Simulation summary

crystal	space group	case	theory	remark	result
Mg3Zn3Al4N8	C2, No. 5	uniaxial [010] strain of -3%	r2SCAN	doubtful	directional harmonic mean hole mass ⟨1/mh*⟩⁻¹ 1.162 m_e
CdPd2	Fd-3m	-	LDA	doubtful	density of states within about 0.2 eV of the Fermi energy 0.611 states/eV per atom
Hf2ZrSiO8	Pm, No. 6	-	r2SCAN	-	calculated direct band gap 4.647 eV
SnMoS2Se2	P2/m, No. 10	-	LDA	-	density of states within about 0.2 eV of the Fermi energy 0.580 states/eV per atom
TiWO5	I4mm	-	PET-OMat-S+D3(BJ) (machine-learned potential)	without LO-TO splitting	highest Γ-point phonon frequency 991 cm⁻¹
Hg6S2SeTe3	Cm, No. 8	-2% (001) biaxial strain	MACE-MPA-0+D3(BJ) (machine-learned potential)	-	energy relative to the unstrained structure 3.268 meV per atom; mean in-plane normal stress in the tension-positive convention -0.852 GPa
Sr2BiTaO6	Pmm2	-	PBE	doubtful: it includes the strain energy of another functional's geometry	formation energy per atom -2.44 eV atom⁻¹
Ce2SnS5	Pbam, No. 55	-	PBEsol	-	calculated band gap 0.00 eV
L10 NiCu	P4/mmm, No. 123	-2.4% (001) biaxial strain	PBE	doubtful	density of states within about 0.2 eV of the Fermi energy 1.108 states/eV per atom; mean in-plane normal stress in the tension-positive convention -5.376 GPa
Si2P2O	Cmc21	+2% biaxial strain in the (001) plane	PBE	-	directional harmonic mean hole mass ⟨1/mh*⟩⁻¹ 0.963 m_e; energy relative to the unstrained structure 5.419 meV per atom; mean in-plane normal stress in the tension-positive convention 2.264 GPa
ZrTaMn	Imma, No. 74	-1% (010) biaxial strain	PBE	-	calculated band gap 0.00 eV
Ni4NbZrSi4	Cmmm, No. 65	-	MACE-MPA-0 (machine-learned potential)	without LO-TO splitting	highest Γ-point phonon frequency 477 cm⁻¹